Calculated properties

We ran r2SCAN-L on a neutral Ru-on-Ir antisite defect in IrRu2Hf3 in P4/mmm, no. 123 (periodic cell with 24 atoms) and found that its density of states within about 0.4 eV of the Fermi energy is 0.508 states/eV per atom. When a neutral Se-site vacancy in SnPb7S4Se4 in P2/m, no. 10 (periodic cell with 32 atoms) is calculated with revTPSS, the calculated ε(lowest unoccupied) − ε(highest occupied) is 0.000 eV. We ran DFT-r2SCAN on ordered In0.875Ga0.125As in I-4m2, no. 119 and found that its length of lattice vector a is 8.572 angstrom and its c-axis lattice parameter is 12.09 angstrom. We ran DFT-r2SCAN on Nb2Ti2ZrN5(110) in I4mm, no. 107 (4.4 Å slab) and found that its average nearest-neighbor distance is 2.108 angstrom, its geometric slab thickness excluding atomic radii is 2.588 angstrom and its minimum atomic pair distance r_min is 2.007 angstrom. We ran OFR2 on a neutral Sc-site vacancy (site 3 of 3) in Sc2GeO5 in C2/c, no. 15 (periodic cell with 48 atoms) and found that its net spin magnetic moment per cell is 3 μB and its maximum site-projected spin moment is 0.692 μB. When GaV4Ta4Ge3 in P2/m, no. 10 is calculated with DFT-r2SCAN, the B_0 is 201 GPa. When Cu4Ca2Si3P in P4mm, no. 99 is calculated with HISS, the density of states within about 0.4 eV of the Fermi energy is 0.188 states/eV per atom. When In2Se(0001) in P63/mmc, no. 194 (16.9 Å slab) is calculated with HSEsol+SOC, the workfunction is 3.47 eV. We ran r2SCAN+rVV10 on Ni6Rh3V2Ta in C2/m, no. 12 and found that its V/N is 12.1 Å³ per atom. When a neutral Sr vacancy in Sr4YSe5 in I4/m (30-atom cell) is calculated with DFT-PBEsol, the density of states within about 0.4 eV of the Fermi energy is 0.168 states/eV per atom. When a neutral Ti vacancy in Ti2NbTa2C5 in R-3m (40-atom cell, from the pure elements) is calculated with r2SCAN+SOC, the formation enthalpy is 7.42 eV. We ran DFT-PBEsol on Nb2FeO6(010) in C2/m, no. 12 (7.5 Å slab) and found that its total magnetic moment per atom is 0.44 μ_B/atom.